DFT results

Within r²SCAN+rVV10 shifted to the HSE06 gap, BaZnOTe [Cmcm] is found to have a calculated energy difference ΔE (absorption onset minus band gap) of 0.41 eV, a direct absorption onset at α = 10 μm⁻¹ of 3.88 eV, an absorption coefficient at 589 nm from direct transitions of 0.00 per μm and a photovoltaic efficiency limit of a 0.5 μm film from direct optical transitions of 6.1 %.